zinc-blende GaP in F-43m, Nb on Ga's site, charge +1, spin 1/2, about D2d symmetry, nucleus: P with 4 Ga at 2.35 to 2.37 Å, 5.94 Å from the atom with the most spin, mean of 4 alike / HSE06 / Voronoi atomic spin population ρ -0.002 electrons / spin-up minus spin-down p occupation in the atom's PAW sphere -0.001 electrons
c-BN, Mn<sub>B</sub> defect, charge +2, spin 1, about Td symmetry, nucleus: B with 4 N at 1.54 to 1.58 Å, 2.63 Å from the atom with the most spin, mean of 12 alike / DD-PBE0 on HSE06 geometries / isotropic component of the boron-11 hyperfine interaction 7.10 MHz / dipolar hyperfine coupling T of ¹¹B (A∥ = a<sub>iso</sub> + 2T) 1.75 MHz / nuclear quadrupole coupling constant of ¹¹B 0.95 MHz / Voronoi atomic spin population ρ 0.013 electrons
the reaction Rh(CH2CHCH2)3* + H* → Rh(CH2CHCH2)2* + CH3CHCH2* on Rh(100) / harmonic transition-state theory on optB88-vdW//rev-vdW-DF2 (remark: the same calculation in rev-vdW-DF2 missed its lab check on barriers; the saddle is only one stage's, and another may be higher; the barrier may be far too high, as the path may not begin at the reactant's lowest pose; the path may not begin at the reactant's pose; DFT didn't follow the whole path; the saddle is mainly another motion than the bond's breaking) / lg(k<sub>rev</sub>/s⁻¹) at 300 °C, site-normalised, unit coverages -0.4
HI adsorbed on Ir(111) precovered with 2.5 Me-amd per nm², 1.61 nm² cell, Me-amd: N,N'-dimethylacetamidinate / optB88-vdW//rev-vdW-DF2 (remark: the same calculation in rev-vdW-DF2 missed its lab check on clean surfaces) / adsorption energy ΔE<sub>ads</sub> (exothermic negative) -0.72 eV
amorphous oxide of In and Zn in the atomic ratio 1:1, O atom (bonded to 2 In and 2 Zn; 3.07 Å from the defect) at an O vacancy holding two H (charge +2; as one H on metal and a hydroxyl; the missing O was bonded to 3 In and 1 Zn; nearest metals Zn at 1.8 Å, In at 2.2 Å, In at 2.3 Å, In at 2.8 Å and In at 3.0 Å) / r²SCAN (remark: such values missed their lab check; a learned potential made the glass) / ¹⁷O quadrupolar coupling constant C_Q -3.66 MHz / quadrupolar asymmetry 0.44
am-Ga<sub>2</sub>O<sub>3</sub>, O atom (bonded to 3 Ga; 2.57 Å from the defect) at an O vacancy (charge +2; the missing O was bonded to 3 Ga; nearest metals Ga at 2.3 Å, Ga at 2.3 Å, Ga at 2.5 Å, Ga at 3.1 Å and Ga at 3.1 Å) / HSE06 on r2SCAN geometries (remark: such values missed their lab check; a learned potential made the glass) / ¹⁷O quadrupolar coupling constant C_Q 6.43 MHz
CoCl<sub>2</sub>(10-14) with a single CoCl<sub>2</sub> unit added, reaction Co(C2H5)* + Cl* → CoCl(C2H5)(g) at the added Co atom (originally bonded to 4 Cl), 1.49 nm² cell / RPBE//r2SCAN+rVV10 (remark: not checked against measurements; another spin state is close in energy; its electronic state is in doubt) / E<sub>des</sub> of the etch product 0.83 eV
ZrO<sub>2</sub>:N,Cl in the polar Pca21 orthorhombic phase, 3.12% N and 3.12% Cl anion-site substitution, stress-free, Zr32O60N2Cl2 cell / r2SCAN+rVV10 / volume/cation 34.56 Å³ / mean displacement of the anions along the polar axis from the cubic fluorite positions 0.303 Å
reaction Si<sub>3</sub>H<sub>8</sub>* → SiH<sub>3</sub>SiH<sub>2</sub>SiH<sub>2</sub>* + H* on Ni-terminated δ-Ni<sub>2</sub>Si(100) (axes b < a < c) precovered with 2.9 PF<sub>3</sub> per nm², 1.05 nm² cell / harmonic transition-state theory on RPBE//rev-vdW-DF2 (remark: the layer rearranges into a higher form than its reference, and a lower one may exist) / log10(s<sub>r</sub>) at 300 °C, with s<sub>r</sub> the reactive sticking coefficient without blocking by the layer 0.0
Ni2Al3 in P-3m1, dissolved Os, rich limits set by the pure elements or spontaneous vacancies, ignoring other compounds / PBEsol on r2SCAN geometries (remark: the same calculation in r2SCAN missed its lab check; this route is in doubt) / activation energy for Al-vacancy-mediated diffusion at equilibrium under Ni-rich conditions, referenced to the most stable site 3.46 eV / activation energy for Al-vacancy-mediated diffusion at equilibrium under Al-rich conditions, referenced to the most stable site 7.08 eV
a 2-atom Nb cluster on bare Si(100), with buckled dimers (p(2×2)), lowest form found, unreacted with the surface / rev-vdW-DF2 (remark: the same calculation in r2SCAN+rVV10 missed its lab check; may include a change of the surface itself; rests on an intact structure that is metastable against reacting with the surface) / energy per atom relative to the bulk metal 1.26 eV
clean TiN(100), one impact of a neutral 5 eV F atom, incident along the normal, aimed at a point 0.1 Å from the highest Ti atom, on a line that passes 0.10 Å from Ti 0.2 Å below the top and 0.10 Å from N 2.2 Å below the top, slab at 0 K / r2SCAN molecular dynamics (remark: not checked against measurements; the total energy wasn't well conserved; one trajectory, not a mean) / reflected F kinetic energy 0.68 eV / E<sub>out</sub>/E<sub>in</sub> for reflected F 13.6 %
interstitial H atom close to the interface of amorphous SiO<sub>2</sub> with single-layer MoS<sub>2</sub>, 0.4 Å into the monolayer MoS2 from interface 2, bonded to 1 O at charge +1, bonded to 1 S at charge -1 / TASK (remark: one site in one model; one charge is only metastable; the same calculation in HSE06 missed its lab check) / energy separation from the monolayer MoS<sub>2</sub> VBM up to the (0/-1) transition level 1.85 eV
Ti<sub>3</sub>SiC<sub>2</sub> in P6<sub>3</sub>/mmc, no. 194, Be<sub>Si</sub> defect / optB86b-vdW on r2SCAN geometries (remark: not checked against measurements) / solution energy of Be relative to bulk Be and bulk Si 1.30 eV
interstitial nitrogen just below the ruthenium (10-10) surface, the most weakly bound atom of an adsorbed layer of 4.3 N atoms/nm² (3 per cell), with the others left on the surface, most stable site up to 2.15 Å deep / rev-vdW-DF2 / maximum host-atom displacement induced by all N atoms in the cell 0.82 Å / lattice distortion energy of the host per cell, induced by all N atoms together 2.02 eV
4H-SiC, Fe<sub>Si</sub> defect, 4H polytype, hexagonal (h) Si site, charge +2, 2 unpaired electrons, no free-carrier scattering, 1e20 defects/cm³, averaged over directions / PBEsol (partly with r2SCAN force constants) + T-matrix and Boltzmann transport (remark: the same calculation in r2SCAN missed its lab check on dopants that give free carriers; the defect's scattering is probably a little low; leaves out scattering by the defect's spin or reorientation; from a small supercell, whose images affect the defect strongly; sensitive to a small gap between the defect's levels) / phonon thermal conductivity k<sub>ph</sub> at 300 K for a Casimir length of 20 nm 23.8 W m⁻¹ K⁻¹ / phonon thermal conductivity k<sub>ph</sub> at 300 K for a Casimir length of 100 nm 50.8 W m⁻¹ K⁻¹ / phonon thermal conductivity k<sub>ph</sub> at 300 K for a Casimir length of 1000 nm 104 W m⁻¹ K⁻¹
α-AlF<sub>3</sub>(11-20) surface, reaction AlBr2* + F* → Al vacancy + AlFBr2(g) at a top Al atom (originally bonded to 5 F), 1.39 nm² cell / HSE06-D3(BJ)//r2SCAN+rVV10 (remark: not checked against measurements; a state may be metastable) / E<sub>des</sub> of the etch product 3.35 eV
AlAs, V<sub>Al</sub>–H<sub>i</sub> pair, in its lowest form at each charge / DD-r2SCAN (remark: not checked against measurements) / (-/2-) level relative to the valence band maximum 1.15 eV / pressure coefficient of the (-1/-2) transition level relative to the valence band maximum -9 meV/GPa / rate of change with pressure of E<sub>C</sub> − E<sub>T</sub> for the (-1/-2) level -10 meV/GPa
hydrogen transfer from adsorbed CH<sub>3</sub>CH<sub>2</sub>CH<sub>2</sub>CH to the Si-terminated (10-11) surface of hexagonal MoSi<sub>2</sub> to form adsorbed CH<sub>3</sub>CH<sub>2</sub>CH<sub>2</sub>C / RPBE//rev-vdW-DF2 / forward barrier E<sub>a</sub>,fwd, referenced to the adsorbed reactant 1.07 eV
Hf-for-Ru substitution in amorphous Ru<sub>50</sub>Ti<sub>50</sub>, mean over sites / r²SCAN (remark: this method missed its lab check; a learned potential made the glass; some hops end in hardly any well; only 2 sites gave a value; sites were chosen for an easy hop of the host's atom) / activation energy of the vacancy hop relative to that of Ru itself (difference in barriers minus vacancy binding) -0.15 eV
Ni at the coincidence interface of Ir(111) with O-terminated α-quartz SiO2(0001), one solute atom per 0.83 nm², matched at 13:4 surface cells, rotated by 13.9°, SiO2 strained by -0.4% and -0.4% / GGA-PBEsol (remark: the same calculation in r2SCAN missed its lab check; an idealized interface, with no sites tried inside the SiO2; the partner has distorted; may depend strongly on the coverage; the fracture surfaces are metastable; the bare oxygen-rich face may have a lower form) / Rice-Wang strengthening energy per solute atom (positive = strengthening, negative = embrittling), solute remaining on the Ir surface 0.66 eV
GaN, F<sub>N</sub>–S<sub>N</sub> pair, net spin 0 μB at charge +3 and 1 μB at charge +2, in a metastable form at charge +3 / DD-r2SCAN (remark: one charge is never the lowest (negative U); the pair isn't bound at some charges; such values missed their lab check) / vertical optical ionization energy, electron to the conduction band, initial charge state +2 2.93 eV / vertical emission energy for radiative hole capture at charge state +2 0.76 eV
Hf(CpH)Cp adsorbed on Hf/N-terminated HfN(100) / optB88-vdW//rev-vdW-DF2 (remark: the same calculation in rev-vdW-DF2 missed its lab check) / formation energy relative to Hf(s), CH<sub>4</sub>(g) and H<sub>2</sub>(g) 8.97 eV
amorphous Al2O3 with 7.2 OH per nm², surface Al atom (bonded to 4 O, and to N of the adsorbate; 1.7 Å below the adsorbate-free surface's top heavy atom) beside intact adsorbed SiH2(NEt2)2, coverage 0.45 per nm² / HSE06 ΔSCF on r2SCAN+rVV10 geometries (remark: its lab check passed, but had no case like this; one small patch, and a learned potential made the glass; the surface is metastable, as it has a lower form) / ΔE<sub>B</sub>(Al 2p3/2) relative to the substrate line 0.60 eV